Calculations on an O atom (bonded to 3 Ga; 3.94 Å from the defect) at an O vacancy (charge +2; the missing O was bonded to 3 Ga; nearest metals Ga at 2.0 Å, Ga at 2.1 Å, Ga at 2.7 Å, Ga at 2.7 Å and Zn at 3.2 Å) in amorphous gallium-zinc oxide (5:1 Ga:Zn) with r²SCAN (remark: such values missed their lab check; a learned potential made the glass) yield an oxygen-17 quadrupolar coupling C_Q of 5.65 MHz and an asymmetry parameter η of the electric field gradient tensor of 0.42.

With r²SCAN, we obtain for an O atom (bonded to 3 Ga; 2.84 Å from the defect) at interstitial H (charge +1; as a hydroxyl; nearest metals Ga at 2.4 Å, Zn at 2.5 Å, In at 2.6 Å, In at 2.8 Å and Zn at 3.4 Å) in amorphous In-Ga-Zn-O (In:Ga:Zn = 1:4:1) (remark: such values missed their lab check; a learned potential made the glass) an oxygen-17 quadrupolar coupling C_Q of 5.60 MHz and an asymmetry parameter η of the electric field gradient tensor of 0.39.

With r2SCAN with semicore states, we obtain for an O atom (bonded to 2 In and 2 Ga at 1.88 to 2.34 Å) in amorphous In-Ga-Zn oxide (In:Ga:Zn = 3:2:1) (defect-free, quenched sample 7) (remark: such values missed their lab check; a learned potential made the glass) an oxygen-17 quadrupolar coupling C_Q of 3.10 MHz.

Calculations on an O atom (bonded to 2 Ga and 1 Zn; 3.94 Å from the defect) at interstitial H (charge +1; as a hydroxyl; nearest metals Zn at 2.2 Å, Ga at 2.3 Å, Zn at 2.4 Å, Zn at 2.6 Å and Ga at 2.6 Å) in amorphous Ga-Zn oxide (Ga:Zn = 1:1) with HSE06 on r2SCAN geometries (remark: such values missed their lab check; a learned potential made the glass) yield an oxygen-17 quadrupolar coupling C_Q of 4.82 MHz.

Calculations on an O atom (bonded to 1 In, 1 Ga and 1 Zn; 2.39 Å from the defect) at interstitial H (charge +1; as a hydroxyl; nearest metals Zn at 2.2 Å, Zn at 2.4 Å, Ga at 2.4 Å, In at 2.7 Å and Zn at 2.8 Å) in amorphous In-Ga-Zn-O (In:Ga:Zn = 1:3:6) with HSE06 on r2SCAN geometries (remark: such values missed their lab check; a learned potential made the glass) yield an oxygen-17 quadrupolar coupling C_Q of 5.00 MHz.

Calculations on an O atom (bonded to 4 In; 2.63 Å from the defect) at an O vacancy (charge +2; the missing O was bonded to 3 In and 1 Zn; nearest metals In at 2.2 Å, In at 2.3 Å, Zn at 2.7 Å, In at 2.7 Å and In at 3.4 Å) in amorphous indium-zinc oxide (5:1 In:Zn) with r²SCAN (remark: such values missed their lab check; a learned potential made the glass) yield an oxygen-17 quadrupolar coupling C_Q of -1.94 MHz and an asymmetry parameter η of the electric field gradient tensor of 0.22.

With LAK on r2SCAN geometries, we obtain for an O atom (bonded to 3 Ga; 3.31 Å from the defect) at an O vacancy with one H 2.3 Å away (charge -1; as H on metal; the missing O was bonded to 1 In, 2 Ga and 1 Zn; the metals nearest to the vacant site are Ga at 1.6 Å, In at 1.7 Å, Ga at 2.5 Å, Zn at 2.6 Å and In at 3.7 Å) in amorphous In-Ga-Zn oxide (In:Ga:Zn = 1:2:1) (remark: such values missed their lab check; a learned potential made the glass; metals trap two of the electrons, and in HSE06 such forms are almost never as stable as charge +1) an oxygen-17 quadrupolar coupling C_Q of 4.94 MHz.

Calculations on an O atom (bonded to 2 In and 2 Zn at 1.97 to 2.34 Å) in amorphous indium-zinc oxide (1:3 In:Zn) (defect-free, quenched sample 5) with r2SCAN with semicore states (remark: such values missed their lab check; a learned potential made the glass) yield an oxygen-17 quadrupolar coupling C_Q of -1.98 MHz.

With r2SCAN with semicore states, we obtain for an O atom (bonded to 3 In and 1 Ga at 1.87 to 2.33 Å) in amorphous indium-gallium oxide (3:1 In:Ga) (defect-free, quenched sample 5) (remark: such values missed their lab check; a learned potential made the glass) an oxygen-17 quadrupolar coupling C_Q of -2.57 MHz.

Calculations on an O atom (bonded to 2 Ga and 2 Zn; 3.25 Å from the defect) at an O vacancy (charge +2; the missing O was bonded to 1 Ga and 3 Zn; nearest metals Ga at 1.8 Å, Zn at 2.2 Å, Zn at 2.3 Å, Zn at 2.3 Å and Zn at 3.1 Å) in amorphous gallium-zinc oxide (1:2 Ga:Zn) with LAK on r2SCAN geometries (remark: such values missed their lab check; a learned potential made the glass) yield an oxygen-17 quadrupolar coupling C_Q of -2.58 MHz.

With LAK on r2SCAN geometries, we obtain for an O atom (bonded to 1 In and 2 Ga; 1.59 Å from the defect) at interstitial H (charge -1; as a hydroxyl; nearest metals Ga at 2.5 Å, Ga at 2.5 Å, Ga at 2.5 Å, Ga at 2.6 Å and In at 2.8 Å) in amorphous indium-gallium oxide (1:2 In:Ga) (remark: such values missed their lab check; a learned potential made the glass; metals trap two of the electrons, and in HSE06 such forms are almost never as stable as charge +1; includes a lasting rearrangement of the glass) an oxygen-17 quadrupolar coupling C_Q of -4.12 MHz.

Calculations on an O atom (bonded to 2 Ga and 1 Zn at 1.83 to 1.99 Å) in amorphous In-Ga-Zn oxide (In:Ga:Zn = 2:3:1) (defect-free, quenched sample 5) with r2SCAN with semicore states (remark: such values missed their lab check; a learned potential made the glass) yield an oxygen-17 quadrupolar coupling C_Q of -3.24 MHz.

With r²SCAN, we obtain for an O atom (bonded to 3 In; 3.15 Å from the defect) at an O vacancy holding one H (charge -1; as H on metal; the missing O was bonded to 2 In and 1 Ga; nearest metals Ga at 1.9 Å, In at 2.1 Å, In at 2.3 Å, In at 3.2 Å and Ga at 3.3 Å) in amorphous indium-gallium oxide (2:1 In:Ga) (remark: such values missed their lab check; a learned potential made the glass; metals trap two of the electrons, and in HSE06 such forms are almost never as stable as charge +1) an oxygen-17 quadrupolar coupling C_Q of 3.23 MHz and an asymmetry parameter η of the electric field gradient tensor of 0.59.

Calculations on an O atom (bonded to 4 Ga; 2.51 Å from the defect) at an O vacancy with two H 4.2 and 7.2 Å away (charge +2; as one H on metal and a hydroxyl; the missing O was bonded to 3 Ga; the metals nearest to the vacant site are Ga at 1.9 Å, Ga at 2.2 Å, Ga at 2.3 Å, Ga at 3.0 Å and Ga at 3.0 Å) in amorphous indium-gallium oxide (1:5 In:Ga) with HSE06 on r2SCAN geometries (remark: such values missed their lab check; a learned potential made the glass) yield an oxygen-17 quadrupolar coupling C_Q of -2.78 MHz.

With LAK on r2SCAN geometries, we obtain for an O atom (of a hydroxyl; neighbours Zn at 1.89 Å (which has 4 O), Zn at 1.89 Å (4 O); H at 0.992 Å; 0.99 Å from the defect) at interstitial H (charge +1; as a hydroxyl; nearest metals Zn at 2.3 Å, Ga at 2.4 Å, Zn at 2.5 Å, Ga at 2.7 Å and Ga at 3.2 Å) in amorphous gallium-zinc oxide (2:1 Ga:Zn) (remark: such values missed their lab check; a learned potential made the glass; includes a lasting rearrangement of the glass) an oxygen-17 quadrupolar coupling C_Q of 5.51 MHz and an asymmetry parameter η of the electric field gradient tensor of 0.71.

With LAK on r2SCAN geometries, we obtain for an O atom (bonded to 1 In, 1 Ga and 2 Zn; 3.21 Å from the defect) at an O vacancy holding one H (charge -1; as H on metal; the missing O was bonded to 2 In and 2 Zn; nearest metals In at 1.7 Å, In at 2.0 Å, Zn at 2.3 Å, Zn at 2.9 Å and Ga at 3.6 Å) in amorphous In-Ga-Zn-O (In:Ga:Zn = 5:1:3) (remark: such values missed their lab check; a learned potential made the glass; it may ionize in a larger cell; metals trap two of the electrons, and in HSE06 such forms are almost never as stable as charge +1) an oxygen-17 quadrupolar coupling C_Q of -3.34 MHz.

With LAK on r2SCAN geometries, we obtain for an O atom (bonded to 2 In and 1 Zn; 3.45 Å from the defect) at an O vacancy holding one H (charge -1; as H on metal; the missing O was bonded to 1 In, 1 Ga and 1 Zn; nearest metals Ga at 1.5 Å, In at 1.9 Å, Zn at 2.4 Å, Ga at 3.4 Å and Ga at 3.6 Å) in amorphous In-Ga-Zn-O (In:Ga:Zn = 2:1:1) (remark: such values missed their lab check; a learned potential made the glass; it may ionize in a larger cell; metals trap two of the electrons, and in HSE06 such forms are almost never as stable as charge +1) an oxygen-17 quadrupolar coupling C_Q of 4.33 MHz.

With HSE06 on r2SCAN geometries, we obtain for an O atom (bonded to 3 In and 1 Zn; 3.40 Å from the defect) at an O vacancy (charge +2; the missing O was bonded to 2 In and 1 Ga; nearest metals Ga at 2.1 Å, In at 2.2 Å, In at 2.3 Å, In at 3.2 Å and Zn at 3.3 Å) in amorphous In-Ga-Zn-O (In:Ga:Zn = 3:1:1) (remark: such values missed their lab check; a learned potential made the glass; includes a lasting rearrangement of the glass) an oxygen-17 quadrupolar coupling C_Q of -3.34 MHz.

With LAK on r2SCAN geometries, we obtain for an O atom (bonded to 2 In and 1 Ga; 3.11 Å from the defect) at an O vacancy with one H 2.4 Å away (charge -1; as H on metal; the missing O was bonded to 1 Ga and 2 Zn; the metals nearest to the vacant site are Zn at 1.5 Å, Ga at 1.6 Å, Zn at 1.6 Å, Zn at 3.5 Å and Ga at 3.6 Å) in low-density amorphous structure of InGaZnO₄ at 5.24 grams per cubic centimetre (remark: such values missed their lab check; a learned potential made the glass; metals trap two of the electrons, and in HSE06 such forms are almost never as stable as charge +1) an oxygen-17 quadrupolar coupling C_Q of 3.92 MHz.

Calculations on an O atom (bonded to 3 In and 1 Zn at 2.09 to 2.22 Å) in amorphous indium-zinc oxide (1:1 In:Zn) (defect-free, quenched sample 6) with r2SCAN with semicore states (remark: such values missed their lab check; a learned potential made the glass) yield an oxygen-17 quadrupolar coupling C_Q of -3.08 MHz.

Calculations on an O atom (bonded to 3 Ga; 3.57 Å from the defect) at an O vacancy with one H 2.5 Å away (charge -1; as H on metal; the missing O was bonded to 3 Ga; the metals nearest to the vacant site are Ga at 1.1 Å, Ga at 1.6 Å, Ga at 2.5 Å, Ga at 3.1 Å and Ga at 3.4 Å) in Ga₂O₃ in the amorphous phase with r²SCAN (remark: such values missed their lab check; a learned potential made the glass; metals trap two of the electrons) yield an oxygen-17 quadrupolar coupling C_Q of 6.10 MHz and an asymmetry parameter η of the electric field gradient tensor of 0.19.

Calculations on an O atom (of a hydroxyl; neighbours Zn at 2.09 Å (which has 3 O), In at 2.33 Å (6 O), In at 2.35 Å (6 O); H at 0.982 Å; 0.98 Å from the defect) at interstitial H (charge -1; as a hydroxyl; nearest metals Zn at 2.4 Å, Zn at 2.6 Å, In at 2.7 Å, In at 2.8 Å and In at 2.8 Å) in amorphous indium-zinc oxide (2:1 In:Zn) with LAK on r2SCAN geometries (remark: such values missed their lab check; a learned potential made the glass; it may ionize in a larger cell; metals trap two of the electrons, and in HSE06 such forms are almost never as stable as charge +1) yield an oxygen-17 quadrupolar coupling C_Q of -5.50 MHz and an asymmetry parameter η of the electric field gradient tensor of 0.28.

With LAK on r2SCAN geometries, we obtain for an O atom (bonded to 1 Ga and 2 Zn; 3.16 Å from the defect) at an O vacancy holding one H (charge +1; as H on metal; the missing O was bonded to 2 In and 1 Zn; nearest metals In at 2.0 Å, Zn at 2.1 Å, In at 2.1 Å, Zn at 2.9 Å and Ga at 3.6 Å) in amorphous In-Ga-Zn oxide (In:Ga:Zn = 2:1:2) (remark: such values missed their lab check; a learned potential made the glass) an oxygen-17 quadrupolar coupling C_Q of 3.83 MHz.

With HSE06 on r2SCAN geometries, we obtain for an O atom (bonded to 2 In and 1 Zn; to 2 In and 2 Zn without the defect; 3.76 Å from the defect) at interstitial H (charge +1; as a hydroxyl; nearest metals Zn at 2.3 Å, Zn at 2.4 Å, Ga at 2.8 Å, Zn at 3.1 Å and Ga at 3.2 Å) in amorphous In-Ga-Zn-O (In:Ga:Zn = 1:1:2) (remark: such values missed their lab check; a learned potential made the glass) an oxygen-17 quadrupolar coupling C_Q of -2.58 MHz.

With LAK on r2SCAN geometries, we obtain for an O atom (bonded to 1 In, 1 Ga and 1 Zn; 2.51 Å from the defect) at interstitial H (charge +1; as a hydroxyl; nearest metals Zn at 2.4 Å, Zn at 2.5 Å, Zn at 2.7 Å, Zn at 2.8 Å and Ga at 3.1 Å) in amorphous In-Ga-Zn-O (In:Ga:Zn = 3:1:2) (remark: such values missed their lab check; a learned potential made the glass) an oxygen-17 quadrupolar coupling C_Q of 4.52 MHz.

Calculations on an O atom (bonded to 1 In and 2 Zn; 3.25 Å from the defect) at interstitial H (charge -1; as H on metal; nearest metals Ga at 1.8 Å, In at 2.1 Å, Ga at 2.5 Å, Zn at 2.6 Å and Ga at 2.6 Å) in amorphous In-Ga-Zn-O (In:Ga:Zn = 1:3:2) with r²SCAN (remark: such values missed their lab check; a learned potential made the glass; usually not the lowest form at this charge) yield an oxygen-17 quadrupolar coupling C_Q of 4.67 MHz and an asymmetry parameter η of the electric field gradient tensor of 0.12.

Calculations on an O atom (bonded to 3 In and 1 Zn; 3.26 Å from the defect) at an O vacancy holding one H (charge +1; as H on metal; the missing O was bonded to 2 In and 1 Ga; nearest metals In at 2.1 Å, In at 2.3 Å, Ga at 2.7 Å, Zn at 3.0 Å and Ga at 3.2 Å) in amorphous In-Ga-Zn-O (In:Ga:Zn = 2:1:3) with HSE06 on r2SCAN geometries (remark: such values missed their lab check; a learned potential made the glass; includes a lasting rearrangement of the glass) yield an oxygen-17 quadrupolar coupling C_Q of -3.39 MHz.

With HSE06 on r2SCAN geometries, we obtain for an O atom (bonded to 4 Zn; 3.81 Å from the defect) at interstitial H (charge -1; as a hydroxyl; nearest metals Zn at 2.3 Å, Zn at 2.6 Å, In at 2.7 Å, In at 2.9 Å and In at 2.9 Å) in amorphous In-Ga-Zn-O (In:Ga:Zn = 5:1:6) (remark: such values missed their lab check; a learned potential made the glass; it may ionize in a larger cell; metals trap two of the electrons, and in HSE06 such forms are almost never as stable as charge +1; includes a lasting rearrangement of the glass) an oxygen-17 quadrupolar coupling C_Q of -1.96 MHz.

With r2SCAN with semicore states, we obtain for an O atom (bonded to 1 Ga and 3 Zn at 1.86 to 2.30 Å) in amorphous Ga-Zn oxide (Ga:Zn = 1:5) (defect-free, quenched sample 7) (remark: such values missed their lab check; a learned potential made the glass) an oxygen-17 quadrupolar coupling C_Q of -2.99 MHz.